DFT results

formula; symmetry; system; method; remark; result; expt.
InGaSe2Te; R3m; -; PBE+D3(BJ); -; "density 6.346 g/cm³; mean distance to the nearest neighbour 2.726 Å; lattice constant a 3.974 Å; lattice constant c 26.98 Å; mean distance from the In site to its 6 nearest neighbours 2.799 Å"; -
rock-salt CaS; Fm-3m; -1% [001] uniaxial strain; GGA-PBE; -; static dielectric constant 12.0; unstrained CaS (Fm-3m): static permittivity = 9.3
InBP2; R3; -; r²SCAN+D3(BJ); -; density of states within about 0.4 eV of the Fermi level 0.139 states/eV per atom; -
Ag3Cu3Sn2; Pmm2; -; GGA-PBE; doubtful: it includes the strain energy of another functional's geometry; formation energy 0.07 eV per atom; -
NbBiI; P3m1; -; PBEsol+SOC; -; calculated band gap 0.00 eV; -
Rb5PI2; P4/mmm; at a pressure of 0.5 GPa; PBE+D3(BJ); -; change in volume -6.641 %; -
RbPF6; R-3; -; r²SCAN; -; electron effective mass 0.57 electron masses; -
Rh6AgNi; P-6m2; -; revTPSS; -; magnetic moment 0.50 μB per atom; -
Sc2RuFeO6; R3; -; GGA-PBEsol; -; magnetic moment 0.40 μB per atom; -
wurtzite AlP; P63mc; -; GW (G0W0@PBE); -; calculated smallest direct gap 3.375 eV; AlP (F-43m): smallest direct gap = 3.56 eV (300 K)
PbWS2Se2; Cm; -; r²SCAN; doubtful: it includes the strain energy of another functional's geometry; formation energy -0.36 eV per atom; -
K2TaNbO6; Fm-3m; -; PET-OMAD-S (machine-learned potential); -; "shear modulus (Hill average) 115.4 GPa; Young's modulus (Hill average) 286.7 GPa; elastic constant C11 408.7 GPa; elastic constant C12 73.72 GPa; elastic constant C44 89.58 GPa; Poisson's ratio (Hill average) 0.242"; -
Ga2SeS; R3m; -; LDA; -; lowest optical phonon at the zone centre (negative if imaginary) 64.60 cm⁻¹; -
NaLaBi; I4/mmm; -; MACE-MPA-0 (machine-learned potential); without LO-TO splitting; highest zone-center phonon 127 cm⁻¹; -
FePdSi4; R-3m; -2.25% biaxial strain in the (0001) plane, other dimensions held; r²SCAN; -; "mean distance to the nearest neighbour 2.278 Å; shortest distance from Si to its first shell of neighbours 2.214 Å; longest distance from Si to its first shell of neighbours 2.708 Å"; -
CuAlCl4; P2/m; under uniaxial strain of +2.4% in the [100] direction, other dimensions fixed; HSE; doubtful: it includes the strain energy of another functional's geometry; energy relative to the unstrained cell -4.323 meV/atom; -